Formula & Case & Functional & Remark & N_s↑ − N_s↓ in the atom's PAW sphere [electrons] & on-site p spin magnetisation within the PAW radius [electrons] & d contribution to the atomic spin moment inside the PAW sphere [electrons] \\
\hline
amorphous InGaZnO4 generated with a cooling rate of 3 K/ps & Zn atom (neighbours O at 1.86, 1.91 and 2.00 Å; nearest metal Ga at 2.82 Å; 1.96 Å from the defect) at an O vacancy (charge +1; the missing O was bonded to 2 In, 1 Ga and 1 Zn; nearest metals Ga at 1.5 Å, Zn at 2.0 Å, In at 2.1 Å, In at 2.6 Å and Zn at 3.3 Å) & r2SCAN meta-GGA & a learned potential made the glass; this form is never the stable one in HSE06 & 0.022 & 0.040 & 0.014 \\